DFT results

GeSn5N8 in Pm, no. 6 was studied in DFT (PBE), where its formation energy equals 0.33 eV/atom.